formula; symmetry; system; method; remark; result
Ra4SrTe5; R-3m; -; DFT-r2SCAN; -; hole effective mass mh* harmonically averaged over directions 0.440 m₀
MAX-phase Ti2AlN; -; -; DFT-r2SCAN; -; volume 13.1 Å3/atom
Ti3Se4; C2/m; +1.2% shear strain between [010] and [001]; DFT-PBEsol; doubtful; largest single-site spin moment (m_max) 0.135 μB
Nb3Ru; P4/mmm; -; MACE-MPA-0 (machine-learned potential); -; volume 16.9 Å3/atom
Nb5AlC2; P-6m2; on the lattice of Zr5AlC2; vdW-DF2; -; DOS near EF (about ±0.2 eV) 0.976 states/eV per atom
Cd3WN4; I-42m; -; DFT-r2SCAN; doubtful; hole effective mass mh* harmonically averaged over directions 0.885 m₀
ZrMn6GaPb5; P-6m2; -; SevenNet-0 (machine-learned potential); not the ground state; volume 18.8 Å3/atom
In3BN2As2; Pmm2; -; DFT-r2SCAN; -; computed band gap Eg 0.00 eV
BaClI; C2/m; -; vdW-DF2; -; volume 44.7 Å3/atom
SnGe7C2; I-4m2; -0.75% uniaxial strain along [100]; DFT-PBEsol; -; "strain-induced change in total energy 0.481 meV/atom; uniaxial stress σ (positive in tension) -0.975 GPa"
Hf2RuPt; Pmmm; -; SevenNet-0 (machine-learned potential); doubtful: it relaxed to a cell whose proportions differ from the given one's by over 8%; bulk modulus B 193 GPa
RbLiTiF6; P312; -; WC; -; computed smallest direct gap 5.097 eV